Q: What does r2SCAN+D3(BJ) give for Ti2Cl3Br3 (space group #38) (-1.5% biaxial strain parallel to (010))?
A: The volume is 25.3 Å³ per atom.

Task: estimate the CHGNet 0.3.0+D3(BJ) (machine-learned potential) result for Sr3Al3Si2VO14 (space group #150).
Answer: shear modulus (Hill average) 40.19 GPa, Young's modulus (Hill average) 106.0 GPa, elastic constant C11 135.1 GPa, elastic constant C12 67.03 GPa, elastic constant C13 75.45 GPa and elastic constant C33 188.8 GPa

Q: What does PBEsol give for Ag5Co (space group #123)?
A: The magnetic moment is 0.29 μB per atom.

Q: What does PET-OMAD-S (machine-learned potential) give for Pd8Zr3La3 (space group #146)?
A: The formation energy is -0.70 eV per atom.